Computed values

| Formula | Symmetry | Case | Theory | Remark | Energy of substitution [eV] |
|---|---|---|---|---|---|
| In<sub>6</sub>GaSb<sub>7</sub> | #12 | Hg on the In site (Hg<sub>In</sub>) (site 1 of 3), 1 in 18 | PET-MAD-S 1.6 (machine-learned potential) | - | 0.51 |
| Nb3Ru4In | R-3m | Sc substituting for Nb (8-fold site), 1 in 12 | MS1 | doubtful: it includes the strain energy of another functional's geometry | -1.51 |
| Sr<sub>2</sub>AgGa<sub>4</sub>Ge<sub>3</sub> | #21 | As on the Ge site (As<sub>Ge</sub>) (4-fold site), 1 in 9 | SCAN | doubtful: it includes the strain energy of another functional's geometry | -0.04 |
| NbNi2Al | P63/mmc | Zn substituting for Al, 1 in 8 | OFR2 | doubtful: it includes the strain energy of another functional's geometry | 0.88 |
| Ti<sub>2</sub>Ge | #157 | Zn on the Ge site (Zn<sub>Ge</sub>) (site 1 of 2), 1 in 9 | DFT (LDA) | doubtful: it includes the strain energy of another functional's geometry | 2.06 |
| Zn7Al | Fm-3m | Hg substituting for Al, 1 in 4 | PET-OMAD-S (machine-learned potential) | - | 0.29 |
| LiPbBr3 | P21/m | Zn substituting for Li, 1 in 6 | DFT (LDA) | doubtful: it includes the strain energy of another functional's geometry | 3.53 |
| MoN | #194 | Pb on the Mo site (Pb<sub>Mo</sub>) (site 2 of 2), 1 in 16 | DFT-PBEsol | - | 6.57 |
| YInSe<sub>2</sub> | #166 | Hf on the Y site (Hf<sub>Y</sub>), 1 in 7 | DFT (LDA) | doubtful: it includes the strain energy of another functional's geometry | 2.13 |
| In<sub>4</sub>Ga<sub>3</sub>As<sub>6</sub>Sb | #8 | Sn on the As site (Sn<sub>As</sub>) (site 2 of 6), 1 in 18 | PET-OMAD-S+D3(BJ) (machine-learned potential) | - | 1.23 |
| Ta<sub>4</sub>ZnGaC<sub>2</sub> | #187 | Ge on the Ga site (Ge<sub>Ga</sub>), 1 in 4 | DFT (LDA) | doubtful: it includes the strain energy of another functional's geometry | 0.12 |
| AgAuGa<sub>2</sub>Se<sub>4</sub> | #82 | Si on the Ga site (Si<sub>Ga</sub>) (site 1 of 2), 1 in 10 | vdW-DF-cx | doubtful: it includes the strain energy of another functional's geometry | 1.50 |
| Mg<sub>3</sub>La<sub>4</sub>Y | #123 | Ba on the La site (Ba<sub>La</sub>) (13-fold site), 1 in 16 | DFT-PBEsol | - | 0.45 |
| NbMo<sub>3</sub>Se<sub>8</sub> | #187 | P on the Se site (P<sub>Se</sub>) (site 2 of 4), 1 in 24 | r2SCAN+D3(BJ) | - | 1.39 |
| Al7N4P3 | Cm | Se substituting for P (site 3 of 3), 1 in 6 | OFR2 | doubtful: it includes the strain energy of another functional's geometry | 0.42 |
| RuZn<sub>4</sub> | #87 | Al on the Zn site (Al<sub>Zn</sub>), 1 in 20 | BEEF-vdW | doubtful: it includes the strain energy of another functional's geometry | -0.64 |